Calculated properties

| crystal | symmetry | theory | result |
|---|---|---|---|
| Ta6CoGa2 | P-62m | DFT-r2SCAN | mean Bader atomic volume of tantalum 16.4 Å³; mean Bader atomic volume of cobalt 15.1 Å³; mean Bader atomic volume of gallium 17.2 Å³ |
| Ti3MnRu4 | P4/mmm | DFT-r2SCAN | mean Bader atomic volume of titanium 9.0 Å³; mean Bader atomic volume of manganese 10.9 Å³; mean Bader atomic volume of ruthenium 19.1 Å³ |
| PaAsS4 | C2 | r²SCAN+rVV10 | mean Bader atomic volume of protactinium 19.1 Å³; mean Bader atomic volume of arsenic 16.7 Å³; mean Bader atomic volume of sulfur 29.0 Å³ |
| C16H20INO2 | P-1 | r²SCAN+rVV10 | mean Bader atomic volume of carbon 10.1 Å³; mean Bader atomic volume of hydrogen 5.9 Å³; mean Bader atomic volume of oxygen 17.1 Å³; mean Bader atomic volume of nitrogen 10.8 Å³; mean Bader atomic volume of iodine 53.8 Å³ |